Formula & Space group & System & Functional & Remark & Electron affinity [eV] & experimental value \\
\hline
ScNbN$_{2}$Br$_{2}$ & - & two-dimensional (2D) nanosheet & DFT (r2SCAN) & doubtful & 6.1 & - \\
gallium(II) sulfide & R$\bar{3}$m, no. 166 & two-dimensional (2D) nanosheet, thickness 1 layer & r²SCAN+D4 & - & 3.5 & - \\
ZnSiCS & R3m, no. 160 & (11$\bar{2}$0)-oriented surface, slab thickness = 9.9 Å & HSE06@PBE & - & 3.6 & - \\
wurtzite magnesia & P6$_{3}$mc, no. 186 & (10$\bar{1}$0)-oriented surface, slab thickness = 8.6 Å & DFT (PBEsol) & - & 2.6 & MgO (Fm-3m): electron affinity 0.85 eV \\
B20 iron monosilicide & - & (001)-oriented surface, slab thickness = 4.5 Å & rev-vdW-DF2 & doubtful & 4.8 & - \\
Bi2O2Se & I4/mmm & (101) surface, 11.2 Å film & DFT-LDA & - & 3.5 & - \\
zirconium oxysulfide & P2$_{1}$3, no. 198 & (001)-oriented surface, slab thickness = 5.7 Å & RPBE & - & 3.1 & - \\
rock-salt ScN & Fm-3m & (110) surface, 6.4 Å film & DFT (PBE) & - & 2.5 & - \\
MgZnSSe & R3m, no. 160 & (11$\bar{2}$0)-oriented surface, slab thickness = 10.0 Å & DFT (PBEsol) & - & 3.6 & - \\
ordered SnS$_{0.5}$Se$_{1.5}$ & P2$_{1}$/m, no. 11 & two-dimensional (2D) nanosheet, 3 ML & DFT (r2SCAN) & doubtful & 5.3 & - \\
Bi3SbS3Te3 & Cm & (010) surface, 6.3 Å film & DFT (PBEsol) & - & 4.2 & - \\
marcasite-type RuP2 & Pnnm & (010) surface, 11.7 Å film & DFT (PBEsol) & - & 5.0 & - \\
boron antimonide & - & $\mathrm{Si_{B}}$ defect in a sheet, 1 out of 16 & hybrid DFT (HSE06) & - & 4.4 & - \\
In2BrI & Amm2 & (010) surface, 4.6 Å film & DFT (PBEsol) & - & 3.4 & - \\
SnBiSbTe$_{4}$ & - & two-dimensional (2D) nanosheet & optB88-vdW & - & 3.7 & - \\
Sc$_{2}$AlN$_{3}$ & C2/m, no. 12 & (001)-oriented surface, slab thickness = 5.9 Å & DFT (PBE) & - & 1.7 & - \\
Sb$_{2}$SeTe$_{2}$ & - & $\mathrm{S_{Se}}$ defect in a sheet, 1 out of 7 & hybrid DFT (HSE06) & doubtful & 4.2 & - \\
rutile hafnium dioxide & - & (001)-oriented surface, slab thickness = 4.8 Å & DFT (PBE) & - & 2.3 & HfO2 (phase not stated): electron affinity 2.5 eV \\
InAl2P2As & P3m1 & (11-20) surface, 8.0 Å film & HSE06@PBE & - & 3.9 & - \\
ordered CdSe$_{0.5}$Te$_{0.5}$ & R3m, no. 160 & (11$\bar{2}$0)-oriented surface, slab thickness = 4.5 Å & DFT (PBE) & - & 3.5 & - \\
ordered Hf$_{0.5}$Zr$_{0.5}$O$_{2}$ & Pmmn, no. 59 & (100)-oriented surface, slab thickness = 3.6 Å & DFT (PBE) & - & 2.5 & - \\
Mg$_{2}$CaCl$_{6}$ & - & two-dimensional (2D) nanosheet & hybrid DFT (HSE06) & - & 2.1 & - \\
SiO2 & Pna21 & (100) surface, 10.2 Å film & DFT (PBEsol) & - & 4.6 & SiO2 (amorphous): electron affinity 0.9 eV (300 K, approximate) \\
wurtzite aluminium phosphide & - & (10$\bar{1}$0)-oriented surface, slab thickness = 6.7 Å & AM05 & - & 3.9 & - \\
Al5PAs4 & I-4m2 & (100) surface, 8.0 Å film & MS2 & - & 4.3 & - \\
HfTiO4 & - & (001) film, about 7 Å thick (on the ordered crystal's own axes), with Se for the outermost O & WC & - & 4.7 & - \\
GaAlPAs & P3m1, no. 156 & (11$\bar{2}$0)-oriented surface, slab thickness = 3.9 Å & DFT-LDA & - & 3.9 & - \\
rutile chromium dioxide & P4$_{2}$/mnm, no. 136 & (001)-oriented surface, slab thickness = 7.3 Å & WC & - & 6.2 & - \\
Li$_{2}$NbBiO$_{6}$ & R$\bar{3}$, no. 148 & (11$\bar{2}$0)-oriented surface, slab thickness = 7.9 Å & DFT-LDA & - & 6.5 & - \\
zinc zirconate & R3c, no. 161 & (11$\bar{2}$0)-oriented surface, slab thickness = 10.6 Å & DFT (PBEsol) & - & 3.7 & - \\
ZnO & P42/mnm & (100) surface, 11.0 Å film & DFT-LDA & - & 4.7 & ZnO (wurtzite, P63mc): electron affinity 4.35 eV \\
Ga$_{6}$TeSe$_{2}$S$_{3}$ & - & two-dimensional (2D) nanosheet & HSE06@PBE & doubtful & 3.8 & - \\